Simulation summary

Q: What does r²SCAN+U give for CoCuFeNiO4 (P2/c)?
A: The cell volume per atom is 10.4 Å^3/atom.

Q: What does r²SCAN+rVV10 give for S4ScTa (P2/c) (spin-unpolarized)?
A: The cell volume per atom is 21.3 Å^3/atom.

Q: What does r²SCAN+rVV10 give for the (110) surface of SrCdI4 (Cmcm)?
A: The surface formation energy is 0.15 J/m2.

Q: What does r²SCAN+rVV10 give for Bi4Cr2Sn (P-1)?
A: The E_form is 0.08 eV/atom.

In the lab, PbO2 (P42/mnm) shows a formation enthalpy of -274 kJ/mol (298 K).
Task: estimate the r²SCAN result for plattnerite (plumbic oxide).
Answer: E_form -0.96 eV/atom

Q: What does r²SCAN+rVV10 give for AgInTe4Zr (C2)?
A: The cell volume per atom is 32.3 Å^3/atom.

Q: What does AFQMC on cohesion (with the RPA's size correction) give for ordered Zr0.5Ti0.5O2 (P2/c)?
A: The E_coh (AFQMC) is 7.16 eV/atom and the fraction of the cohesive energy due to electron correlation is 37 %.

Task: estimate the r²SCAN result for Be2Si (Fm-3m).
Answer: K_0 101 GPa

Task: estimate the r²SCAN result for B2Be3Si (P31).
Answer: E_form -0.04 eV/atom

Task: estimate the r²SCAN result for a (041) slab of In3Ni2Rh (Cmmm) (spin-unpolarized).
Answer: E_vac − E_F 4.39 eV

Q: What does r²SCAN+U give for CuO2Zn (Pnnm)?
A: The total magnetic moment per atom is 0.00 μB per atom.

Q: What does r²SCAN+rVV10 give for IrO7V2 (P21/m)?
A: The cell volume per atom is 11.2 Å^3/atom.

Q: What does r²SCAN+rVV10 give for a (011) slab of Br2CdCl3 (P1)?
A: The surface formation energy is 0.19 J/m2.

Q: What does r²SCAN+rVV10 give for Ga3LuO6 (P21/c)?
A: The cell volume per atom is 10.3 Å^3/atom.

Q: What does r²SCAN+rVV10 give for Ba2Sr2BeO5 (P212121)?
A: The total magnetic moment per atom is 0.00 μB per atom.

Q: What does r²SCAN give for Ba3In4O9 (R32)?
A: The E_form is -2.24 eV/atom.

Task: estimate the r²SCAN result for a (110) slab of rubidium auride (Fm-3m).
Answer: surface formation energy 0.19 J/m2

Task: estimate the r²SCAN+U result for Fe5O8 (P43212).
Answer: cell volume per atom 11.2 Å^3/atom

Q: What does derived from AFQMC on cohesion (with the RPA's size correction) give for chalcopyrite As2BeSi (I-42d)?
A: The correlation part of the cohesive energy is 1.66 eV/atom.

Task: estimate the r²SCAN result for Ca3RuInP4 (P21212).
Answer: E_form -0.92 eV/atom

Task: estimate the r²SCAN+rVV10 result for HfLaO5Sb (P21/c).
Answer: total magnetic moment per atom 0.00 μB per atom

Task: estimate the r²SCAN+D4 result for silicon(IV) fluoride (I-43m).
Answer: K_0 11 GPa

Q: What does r²SCAN+rVV10 give for AlTiNS2 (P-6m2)?
A: The total magnetic moment per atom is 0.00 μB per atom.

Task: estimate the r²SCAN+U result for MnFe3O2(PO4)2 (C2).
Answer: K_0 155 GPa